Calculated properties

compound  symmetry  system  method  remark  result
anti-CdI2-type Ti2O  -  silicon dissolved at low concentration  r²SCAN  it replaces Ti  dissolution enthalpy under solute-saturated conditions 2.72 eV; volume change ΔV 1.4 Å³ per solute atom
Ni3Sn4  C2/m  cobalt dissolved at low concentration  r²SCAN  it replaces Ni  dissolution enthalpy under solute-saturated conditions 0.24 eV; volume change ΔV -0.8 Å³ per solute atom
filled beta-manganese Mo3Co2N  -  rhodium dissolved at low concentration  r²SCAN  it replaces Co  dissolution enthalpy under solute-saturated conditions -0.22 eV; volume change ΔV 2.7 Å³ per solute atom; μ_solute 0.1 μ_B
fct CoPt  -  gallium dissolved at low concentration  r²SCAN  it replaces Co  dissolution enthalpy under solute-saturated conditions 0.18 eV; volume change ΔV 3.9 Å³ per solute atom